| Crystal | Case | Theory | Remark | Shortest Cl-Si distance (adsorbate Cl, surface Si) [Å] |
|---|---|---|---|---|
| atomic Cl adsorbed on Si-terminated PtSi(011) (axes b < a < c) precovered with 5.1 F per nm² | surface cell area 1.58 nm² | rev-vdW-DF2 | the surface itself rearranges; the layer rearranges into a higher form than its reference, and a lower one may exist | 2.05 |